DFT results

YGeTaO6 [P312], -2% (0001) biaxial strain
functional: mBJ
lowest photon energy hν with α ≥ 10 μm⁻¹: 5.759 eV
R at 589 nm: 9.827 %
index of refraction at 589 nm: 1.913
extinction coefficient κ (λ = 589 nm): 0.000
index of refraction at 193 nm: 2.406
extinction coefficient κ (λ = 193 nm): 0.961

Mg2Ag3F7 [I4/mmm], external pressure of 16 GPa
functional: DFT (r2SCAN)
lowest photon energy hν with α ≥ 10 μm⁻¹: 5.351 eV
R at 589 nm: 6.166 %
index of refraction at 589 nm: 1.661
extinction coefficient κ (λ = 589 nm): 0.000
index of refraction at 193 nm: 1.743
extinction coefficient κ (λ = 193 nm): 0.320